Calculated properties

formula & system & theory & remark & result \\
\hline
clean Si(111)-2×2 with adatoms & band of the Si-Si stretch of SiH2 bonded to Cl and Si (mixed with the motion of the slab's own bonds; one mode per cell) at the reacting site after the step SiH2Cl2(g) → SiH2Cl* + Cl* (at an adatom and the nearest rest atom (bare Si and bare Si)), 1.5 nm² cell & rev-vdW-DF2 & the product may have lower forms & mean length of the bonds involved in the stretch 2.355 Å \\
polar orthorhombic (Pca21) ZrO2 with Ca on 3.12% of the cation sites and compensating vacancies on 1.56% of the O sites & clamped to the polar phase's (111) plane at +2% biaxial strain, in its own lowest orientation, one quasi-random Zr31CaO63 cell & LDA & not checked against measurements & energy above the polar Pca2_1 film 0.0 meV per formula unit \\
hydroxylated ZrO2(-111) in the monoclinic phase, with 4.5 bridging OH/nm² & reaction O-[C3H9Si]* + Ru(EtCp)2 → O-Ru(EtCp)* + [C3H9Si]EtCp (Ru(EtCp)2 = bis(ethylcyclopentadienyl)ruthenium) at a full inhibitor layer of (dimethylamino)trimethylsilane (bound by SiMe3(NMe2) + H* → SiC3H9* + C2H7N; 3.0 per nm²), 1.33 nm² cell, gas at 10 Pa & transition-state theory on r2SCAN+rVV10 & not checked against measurements; from a constrained structure, not a true saddle; with estimated vibrations & log10 of the frequency factor for reaction of the adsorbed molecule in s⁻¹ at 250 °C 12.5; log10 of the rate constant from the adsorbed state in s⁻¹ at 250 °C -48.8 \\
isolated neutral S–V diatomic system & lowest electronic state found, spin-unrestricted & scalar-relativistic LDA & unlike r2SCAN's & number of spin-up minus spin-down electrons with the atoms 0.2 Å apart 1; number of spin-up minus spin-down electrons with the atoms 0.8 Å apart 1; number of spin-up minus spin-down electrons with the atoms 0.9 Å apart 1; number of spin-up minus spin-down electrons with the atoms 1 Å apart 3; number of spin-up minus spin-down electrons with the atoms 1.1 Å apart 3; number of spin-up minus spin-down electrons with the atoms 1.3 Å apart 1 \\